Computed values

crystal & system & theory & remark & result \\
\hline
the gas-phase reaction Al(CH3)3 + cyclo[OSiH2OSiH2] → Al(OSiH2OSiH2CH3)(CH3)2 & second reactant: a molecular model of a siloxane ring of two Si; surface modeled: silica & ωB97X-D3(BJ) & the new group bends back onto the metal, which a surface may not allow & Hirshfeld charge on the Al in the product 0.55 e; Hirshfeld charge on the Si at the reaction site in the product 0.46 e \\
gas-phase reaction between AlH(CH$_3$)$_2$ and SiCl$_2$ yielding the insertion product Al(SiHCl$_2$)(CH$_3$)$_2$ & - & ωB97X-D3(BJ) & - & Hirshfeld charge on the Al in the product 0.51 e; Hirshfeld charge on the Si in the product 0.18 e \\
gas-phase reaction Al(CH3CH(CH3)O)(CH3)2 + Si(O)(OSiH3)2 → Al(OSi(CH3)(OSiH3)2)(CH3CH(CH3)O)(CH3) & second reactant: a molecular model of a silanone, which is an Si=O; surface modeled: silica & ωB97X-D3(BJ) & the new group bends back onto the metal, which a surface may not allow & Hirshfeld charge on the Al in the product 0.58 e; Hirshfeld charge on the Si at the reaction site in the product 0.55 e \\